First-principles data

r2SCAN+SOC predicts that YVO2(SeO3)2 (Aem2) has a 900 K intrinsic carrier concentration of 5.9e+16 per cm³.

r2SCAN meta-GGA gives rhombohedral La2OSeF2 (R-3m) a 1D u_rms(La) at 0 K of 0.033 angstrom, a 1D u_rms(O) at 0 K of 0.061 angstrom, a 1D u_rms(Se) at 0 K of 0.042 angstrom and a 1D u_rms(F) at 0 K of 0.063 angstrom.